Simulation summary

- Al4CO4 in Cmc21, -0.5% biaxial strain in the (001) plane: r2SCAN+D3(BJ)-ATM (remark: without LO-TO splitting) top zone-centre optical mode 932 1/cm
- orthorhombic Pb3HgSn2Te6 in No. 38: PET-OMAD-S (machine-learned potential) (remark: without LO-TO splitting) top zone-centre optical mode 110 1/cm
- TaAgZn2 in P4mm: HSE06 (remark: without LO-TO splitting) top zone-centre optical mode 199 1/cm
- rhombohedral Hg7S4Te3 in No. 160: PBEsol (remark: without LO-TO splitting) top zone-centre optical mode 270 1/cm
- ZrPtSn in F-43m, -1.5% uniaxial strain along [001]: PET-OMAD-S (machine-learned potential) (remark: without LO-TO splitting) top zone-centre optical mode 196 1/cm
- tetragonal ScPtLi2 in No. 123, under 10 GPa pressure: PET-OMat-S (machine-learned potential) (remark: without LO-TO splitting) top zone-centre optical mode 463 1/cm
- Cr3Si-type Mo3Sn, ε_biax = -3% in the (001) plane, all other strains zero: CHGNet 0.3.0 (machine-learned potential) (remark: without LO-TO splitting) top zone-centre optical mode 217 1/cm
- hexagonal ScSe in No. 187: r2SCAN (remark: without LO-TO splitting) top zone-centre optical mode 239 1/cm
- hexagonal MoN in No. 194: HISS (remark: without LO-TO splitting) top zone-centre optical mode 670 1/cm
- Sr2OI2 in Ibam, -1% biaxial strain in the (100) plane: PBEsol (remark: without LO-TO splitting) top zone-centre optical mode 455 1/cm
- orthorhombic HfZr2Rh6Ga3 in No. 71, under 2.5 GPa pressure: r2SCAN (remark: without LO-TO splitting) top zone-centre optical mode 230 1/cm
- orthorhombic Zn3Se2Te in No. 21: r2SCAN (remark: without LO-TO splitting) top zone-centre optical mode 216 1/cm
- cubic PbTiF6 in No. 225: vdW-DF-cx (remark: without LO-TO splitting) top zone-centre optical mode 624 1/cm
- tetragonal CaLu2Ru in No. 123: HSE06 (remark: without LO-TO splitting) top zone-centre optical mode 170 1/cm
- trigonal HfVSi2C4 in No. 156: PBEsol (remark: without LO-TO splitting) top zone-centre optical mode 874 1/cm
- TaAuZn2 in Fm-3m: HSE06 (remark: without LO-TO splitting) top zone-centre optical mode 189 1/cm
- monoclinic AuAsTe4 in No. 12, -1.5% strain applied along the [100] axis: r2SCAN (remark: without LO-TO splitting) top zone-centre optical mode 153 1/cm
- K2AlInO4 in P2/m, on the lattice of K2ScInO4: r2SCAN+D3(BJ) (remark: without LO-TO splitting) top zone-centre optical mode 517 1/cm
- rhombohedral ScNiF6 in No. 148: PET-OMat-S (machine-learned potential) (remark: without LO-TO splitting) top zone-centre optical mode 638 1/cm
- rhombohedral AuAgCl6 in No. 148: PBEsol (remark: without LO-TO splitting) top zone-centre optical mode 308 1/cm
- Ta5Mo in C2/m, on the lattice of V5Mo: PET-OMat-S (machine-learned potential) (remark: without LO-TO splitting) top zone-centre optical mode 305 1/cm
- hcp Au in No. 194, -0.5% strain applied along the [11-20] axis: HSE12s (remark: doubtful: the k-mesh, or the interpolation on it, may be too coarse; without LO-TO splitting) top zone-centre optical mode 142 1/cm
- orthorhombic V4NiGa in No. 65: PBEsol (remark: without LO-TO splitting) top zone-centre optical mode 307 1/cm
- YAgSn2S4 in P2/m: PET-OMat-S (machine-learned potential) (remark: without LO-TO splitting) top zone-centre optical mode 280 1/cm
- rhombohedral MgCd3SSe3 in No. 160, (0001) plane strained biaxially by +1%: PET-OMat-S (machine-learned potential) (remark: without LO-TO splitting) top zone-centre optical mode 289 1/cm
- hexagonal Zr3NiAgCuAl3 in No. 174: PBEsol (remark: without LO-TO splitting) top zone-centre optical mode 346 1/cm
- tetragonal LuPd2Ag in No. 123: HISS (remark: without LO-TO splitting) top zone-centre optical mode 172 1/cm
- Rb2InBiIBr5 in P1: PET-OMat-S (machine-learned potential) (remark: without LO-TO splitting) top zone-centre optical mode 139 1/cm
- tetragonal MoGe2: r2SCAN (remark: without LO-TO splitting) top zone-centre optical mode 265 1/cm
- NaBZrO4 in I-4: r2SCAN (remark: without LO-TO splitting) top zone-centre optical mode 928 1/cm
- BaCdTe2 in I-4m2: WC (remark: without LO-TO splitting) top zone-centre optical mode 148 1/cm
- orthorhombic Ba3SSe2 in No. 71: PET-OMAD-S (machine-learned potential) (remark: without LO-TO splitting) top zone-centre optical mode 173 1/cm